Computed values

r²SCAN run on Y2SnGe2 (yttrium tin germanide) [Cmmm, orthorhombic] finished: electric field gradient (EFG) Vzz at yttrium nuclei = 3.97 ×10²¹ V/m², quadrupole asymmetry parameter for yttrium = 0.33, electric field gradient (EFG) Vzz at tin nuclei = 15.9 ×10²¹ V/m², quadrupole asymmetry parameter for tin = 0.47, electric field gradient (EFG) Vzz at germanium nuclei = -11.1 ×10²¹ V/m², quadrupole asymmetry parameter for germanium = 0.93
r2SCAN+rVV10 run on BaSr2Eu2Cl10 (barium strontium europium chloride) [I4/mmm, tetragonal] finished: Js = 0.38 T
r²SCAN run on K2Pt(NO2)3Cl3 [P2_1/m, monoclinic] finished: average electron effective mass = 2.80 m₀
r2SCAN+rVV10 run on C2H5Cl [P2_1/c, monoclinic] finished: formation enthalpy = -0.3 eV per atom